Simulation summary

KCoTe2 (space group No. 160) (on the lattice of KCoSe2) was studied in DFT-r2SCAN, where its mean distance to the nearest neighbour equals 2.649 Å and its mean distance from the Te site to its 3 nearest neighbours equals 2.481 Å.
K4AuICl2 (space group No. 10) was studied in HSE06+BSE, where its binding energy of the lowest direct exciton equals 1.274 eV and its energy of the lowest bright exciton equals 2.411 eV.
Pb2CdSnTe4 (space group No. 160) (-1% uniaxial strain along [0001]) was studied in SevenNet-l3i5 (machine-learned potential) (remark: without LO-TO splitting), where its highest zone-center phonon equals 120 cm-1.
B5N3PAs (space group Imm2) was studied in DFT-r2SCAN, where its formation energy equals -0.34 eV/atom.
Al3GaPSb3 (space group Amm2) was studied in rev-vdW-DF2, where its calculated band gap equals 0.00 eV.
Within DFT (LDA), ordered GaSb0.2As0.8 (space group No. 82) (remark: without LO-TO splitting) is found to have a highest zone-center phonon of 268 cm-1.
ZnHgSeTe (space group P3m1) was studied in DFT-r2SCAN, where its volume equals 28.9 Å³/atom.
Within DFT-PBEsol, BiFeB2O6 (space group R-3) (remark: not the ground state) is found to have a magnetic moment of 0.50 μB/atom.
CuAl4InO8 (space group No. 160) was studied in DFT-r2SCAN (remark: doubtful), where its hole mass (harmonic mean over directions) equals 5.497 m_e.
Within r2SCAN+D3(BJ)-ATM, ZrAl2 (space group No. 191) is found to have a volume of 17.8 Å³/atom.
Within DFT-r2SCAN, Be2ZnHgS4 (space group No. 111) (+1% biaxial strain in the (001) plane) is found to have a volume of 18.4 Å³/atom.
RhPtAl2 (space group No. 123) was studied in DFT-r2SCAN, where its density of states within about 0.2 eV of the Fermi level equals 0.248 states/eV per atom, its mean Fermi velocity equals 9.007 10⁵ m/s, its shear modulus (Hill average) equals 90.40 GPa, its Young's modulus (Hill average) equals 237.3 GPa, its Drude plasma energy (mean over directions) equals 6.802 eV and its Drude plasma energy (in the basal plane) equals 5.177 eV.
Within rVV10, PH2F3 (space group No. 63) (at 1 GPa) (remark: without LO-TO splitting) is found to have a highest zone-center phonon of 2589 cm-1.
AgHg2InSe3S (space group No. 8) was studied in DFT-PBEsol, where its transverse speed of sound in a polycrystal equals 1.417 km/s and its elastic Debye temperature equals 158.3 K.
Within HISS, ordered InP0.2Sb0.8 (space group No. 160) (+3% biaxial strain in the (0001) plane, other dimensions held) is found to have an energy relative to the unstrained cell of 21.54 meV/atom and a mean in-plane stress, positive in tension of 3.297 GPa.
IrAlS (space group No. 31) was studied in PBEsol on HSE06 bands + spin-orbit coupling, where its electron mobility at 300 K (mean over directions) equals 97.74 cm²/(V s) and its hole mobility at 300 K (mean over directions) equals 180.8 cm²/(V s).